FeRu (space group P4/nmm)
functional: AM05
net magnetic moment: 1.06 μB per atom